Calculated properties

| crystal | symmetry | functional | E_f [eV atom⁻¹] |
|---|---|---|---|
| kappa-phase Hf₉Mo₄S | - | r2SCAN | -0.3 |
| Ba₂ZnGe₂ | C2/m, #12 | r2SCAN | -0.6 |
| Rb3Ca2PaS6 | C2/m | r2SCAN+rVV10 | -2.0 |
| V₄FePt₅ | P4/mmm, #123 | r2SCAN | -0.6 |